Computed values

MACE-MPA-0 (machine-learned potential) gives Ag3Ni6Ru [P3m1] a stiffness matrix element C44 of 35.29 GPa, a Poisson's ratio (Voigt–Reuss–Hill average) of 0.340, a polycrystalline P-wave velocity of 4.807 km/s, an isotropic aggregate V_S of 2.365 km/s and an elastic Debye temperature θ_D of 332.8 K. MACE-MPA-0 (machine-learned potential) predicts that Zn2Co2La [I4/mmm] has a stiffness matrix element C44 of 32.28 GPa, a Poisson's ratio (Voigt–Reuss–Hill average) of 0.351, a polycrystalline P-wave velocity of 4.083 km/s, an isotropic aggregate V_S of 1.957 km/s and an elastic Debye temperature θ_D of 252.8 K. MACE-MPA-0 (machine-learned potential) gives Al2AuPd [P-3m1] (on the lattice of PdAuIn2) a stiffness matrix element C44 of 1.16 GPa and a Poisson's ratio (Voigt–Reuss–Hill average) of 0.340. SevenNet-l3i5 (machine-learned potential) predicts that NiGeO3 [R32] has a stiffness matrix element C44 of 70.43 GPa, a Poisson's ratio (Voigt–Reuss–Hill average) of 0.315, a polycrystalline P-wave velocity of 6.934 km/s, an isotropic aggregate V_S of 3.606 km/s and an elastic Debye temperature θ_D of 560.1 K. SevenNet-l3i5 (machine-learned potential) gives Ni3Co6MoTi2 [R3m] a stiffness matrix element C44 of 50.78 GPa, a Poisson's ratio (Voigt–Reuss–Hill average) of 0.360, a polycrystalline P-wave velocity of 5.604 km/s, an isotropic aggregate V_S of 2.621 km/s and an elastic Debye temperature θ_D of 388.1 K. DFT (r2SCAN) gives TaCu4Al3 [P4/mmm] a stiffness matrix element C44 of 123.4 GPa, a Poisson's ratio (Voigt–Reuss–Hill average) of 0.280, a polycrystalline P-wave velocity of 5.671 km/s, an isotropic aggregate V_S of 3.136 km/s and an elastic Debye temperature θ_D of 439.1 K. SevenNet-l3i5 (machine-learned potential) predicts that Al2Cr3NbC2 [P3m1] has a stiffness matrix element C44 of 68.58 GPa, a Poisson's ratio (Voigt–Reuss–Hill average) of 0.328, a polycrystalline P-wave velocity of 6.687 km/s, an isotropic aggregate V_S of 3.384 km/s and an elastic Debye temperature θ_D of 490.9 K. PET-OMat-S (machine-learned potential) gives Ni2PtFe5 [I4/mmm] a stiffness matrix element C44 of 83.46 GPa and a Poisson's ratio (Voigt–Reuss–Hill average) of 0.337. PET-OMat-S (machine-learned potential) predicts that ordered Hf0.8Ti0.2C [R-3m] has a stiffness matrix element C44 of 174.2 GPa, a Poisson's ratio (Voigt–Reuss–Hill average) of 0.209, a polycrystalline P-wave velocity of 6.349 km/s, an isotropic aggregate V_S of 3.851 km/s and an elastic Debye temperature θ_D of 552.2 K. MACE-MPA-0 (machine-learned potential) gives Mg5Cd2S7 [R3m] a stiffness matrix element C44 of 15.44 GPa, a Poisson's ratio (Voigt–Reuss–Hill average) of 0.354, a polycrystalline P-wave velocity of 5.288 km/s, an isotropic aggregate V_S of 2.517 km/s and an elastic Debye temperature θ_D of 291.9 K. MACE-MPA-0 (machine-learned potential) predicts that Mn2CeBaO6 [P4/mmm] has a stiffness matrix element C44 of 79.40 GPa, a Poisson's ratio (Voigt–Reuss–Hill average) of 0.287, a polycrystalline P-wave velocity of 6.268 km/s, an isotropic aggregate V_S of 3.428 km/s and an elastic Debye temperature θ_D of 490.9 K. DFT (r2SCAN) predicts that ZnAgCr4S8 [F-43m] has a stiffness matrix element C44 of 31.33 GPa, a maximum spin magnetic moment on a single atom of 2.855 μB, a Poisson's ratio (Voigt–Reuss–Hill average) of 0.367, a polycrystalline P-wave velocity of 5.537 km/s, an isotropic aggregate V_S of 2.540 km/s and an elastic Debye temperature θ_D of 323.6 K. hybrid DFT (HSE06) gives AlZnAgSc [F-43m] a stiffness matrix element C44 of 60.71 GPa, a Poisson's ratio (Voigt–Reuss–Hill average) of 0.321, a polycrystalline P-wave velocity of 4.912 km/s, an isotropic aggregate V_S of 2.522 km/s and an elastic Debye temperature θ_D of 325.8 K. PET-OMAD-S (machine-learned potential) predicts that Zn2Hg3STe4 [R3m] has a stiffness matrix element C44 of 13.73 GPa, a Poisson's ratio (Voigt–Reuss–Hill average) of 0.364, a polycrystalline P-wave velocity of 2.995 km/s, an isotropic aggregate V_S of 1.385 km/s and an elastic Debye temperature θ_D of 149.3 K. SOGGA gives ZnHg5S2Te4 [P3m1] a stiffness matrix element C44 of 12.71 GPa, a Poisson's ratio (Voigt–Reuss–Hill average) of 0.362, a polycrystalline P-wave velocity of 2.994 km/s, an isotropic aggregate V_S of 1.392 km/s and an elastic Debye temperature θ_D of 150.4 K. PET-MAD-S 1.6+D3(BJ) (machine-learned potential) predicts that Cu3FrS2 [P-3m1] (remark: doubtful: it relaxed to a cell whose proportions differ from the given one's by over 8%) has a stiffness matrix element C44 of 15.41 GPa, a Poisson's ratio (Voigt–Reuss–Hill average) of 0.316, a polycrystalline P-wave velocity of 2.252 km/s, an isotropic aggregate V_S of 1.168 km/s and an elastic Debye temperature θ_D of 129.5 K. hybrid DFT (HSE06) predicts that ZnCrHf2 [P4/mmm] (on the lattice of Ti2CrZn) has a stiffness matrix element C44 of -371.4 GPa. PET-OMat-S (machine-learned potential) predicts that Pt4Sr2Si3 [I-4m2] has a stiffness matrix element C44 of 46.88 GPa, a Poisson's ratio (Voigt–Reuss–Hill average) of 0.360, a polycrystalline P-wave velocity of 3.921 km/s, an isotropic aggregate V_S of 1.836 km/s and an elastic Debye temperature θ_D of 227.2 K. SevenNet-l3i5 (machine-learned potential) predicts that MgBe2Zn2S5 [R3m] has a stiffness matrix element C44 of 23.36 GPa, a Poisson's ratio (Voigt–Reuss–Hill average) of 0.325, a polycrystalline P-wave velocity of 6.233 km/s, an isotropic aggregate V_S of 3.172 km/s and an elastic Debye temperature θ_D of 401.0 K. CHGNet 0.3.0 (machine-learned potential) predicts that NiLaO6Cl [P312] (remark: not the ground state) has a stiffness matrix element C44 of 42.85 GPa, a Poisson's ratio (Voigt–Reuss–Hill average) of 0.378, a polycrystalline P-wave velocity of 6.203 km/s, an isotropic aggregate V_S of 2.747 km/s and an elastic Debye temperature θ_D of 398.1 K. PET-MAD-S 1.6 (machine-learned potential) gives Al5InAg [P4/mmm] a stiffness matrix element C44 of 11.21 GPa, a Poisson's ratio (Voigt–Reuss–Hill average) of 0.392, a polycrystalline P-wave velocity of 4.534 km/s, an isotropic aggregate V_S of 1.911 km/s and an elastic Debye temperature θ_D of 241.3 K. MACE-MPA-0 (machine-learned potential) gives TaSrB4 [P6/mmm] a stiffness matrix element C44 of 151.6 GPa, a Poisson's ratio (Voigt–Reuss–Hill average) of 0.172, a polycrystalline P-wave velocity of 6.937 km/s, an isotropic aggregate V_S of 4.368 km/s and an elastic Debye temperature θ_D of 649.5 K. SevenNet-l3i5+D3(BJ) (machine-learned potential) gives ZnAl2GeO6 [P-3m1] (on the lattice of ZnGa2GeO6) a stiffness matrix element C44 of 26.30 GPa, a Poisson's ratio (Voigt–Reuss–Hill average) of 0.229, a polycrystalline P-wave velocity of 5.438 km/s, an isotropic aggregate V_S of 3.225 km/s and an elastic Debye temperature θ_D of 472.8 K. PET-OMAD-S (machine-learned potential) predicts that Sc2YP3 [I4/mmm] has a stiffness matrix element C44 of 40.78 GPa, a Poisson's ratio (Voigt–Reuss–Hill average) of 0.252, a polycrystalline P-wave velocity of 6.779 km/s, an isotropic aggregate V_S of 3.903 km/s and an elastic Debye temperature θ_D of 479.4 K. Stillinger-Weber (force field) gives Zn5Hg2Se7 [R3m] a stiffness matrix element C44 of 20.21 GPa, a Poisson's ratio (Voigt–Reuss–Hill average) of 0.322, a polycrystalline P-wave velocity of 3.881 km/s, an isotropic aggregate V_S of 1.990 km/s and an elastic Debye temperature θ_D of 229.4 K. PET-OMat-S (machine-learned potential) gives PbMn2F6 [P-31m] a stiffness matrix element C44 of 30.26 GPa, a Poisson's ratio (Voigt–Reuss–Hill average) of 0.337, a polycrystalline P-wave velocity of 4.234 km/s, an isotropic aggregate V_S of 2.102 km/s and an elastic Debye temperature θ_D of 277.5 K. BEEF-vdW predicts that Co7Cu [Fm-3m] has a stiffness matrix element C44 of 123.2 GPa, a maximum spin magnetic moment on a single atom of 1.711 μB, a Poisson's ratio (Voigt–Reuss–Hill average) of 0.306, a polycrystalline P-wave velocity of 5.748 km/s, an isotropic aggregate V_S of 3.036 km/s and an elastic Debye temperature θ_D of 452.0 K. PET-OMat-S (machine-learned potential) predicts that NiMn3Y2Si4 [P-4m2] has a stiffness matrix element C44 of 92.13 GPa, a Poisson's ratio (Voigt–Reuss–Hill average) of 0.256, a polycrystalline P-wave velocity of 6.561 km/s, an isotropic aggregate V_S of 3.758 km/s and an elastic Debye temperature θ_D of 499.9 K. PET-OMAD-S (machine-learned potential) gives TaTiSi [I4/mmm] a stiffness matrix element C44 of 62.54 GPa and a Poisson's ratio (Voigt–Reuss–Hill average) of 0.360. SevenNet-0 (machine-learned potential) predicts that FeCoAs [P-62m] has a stiffness matrix element C44 of 28.40 GPa, a Poisson's ratio (Voigt–Reuss–Hill average) of 0.362, a polycrystalline P-wave velocity of 4.011 km/s, an isotropic aggregate V_S of 1.866 km/s and an elastic Debye temperature θ_D of 269.8 K. MACE-MPA-0 (machine-learned potential) gives ordered MnSe0.5Te0.5 [P3m1] (remark: not the ground state) a stiffness matrix element C44 of 11.16 GPa, a Poisson's ratio (Voigt–Reuss–Hill average) of 0.341, a polycrystalline P-wave velocity of 3.582 km/s, an isotropic aggregate V_S of 1.760 km/s and an elastic Debye temperature θ_D of 190.1 K. PET-MAD-S 1.6 (machine-learned potential) predicts that Mg3Y3CuSi2 [P-62m] has a stiffness matrix element C44 of 67.14 GPa, a Poisson's ratio (Voigt–Reuss–Hill average) of 0.197, a polycrystalline P-wave velocity of 5.769 km/s, an isotropic aggregate V_S of 3.543 km/s and an elastic Debye temperature θ_D of 419.9 K.